Q: What does AM05 give for a W dopant on a Pt site in fluorite-type PtSn<sub>2</sub> (1-in-8 replacement) (remark: doubtful)?
A: The substitution energy is 3.2 eV.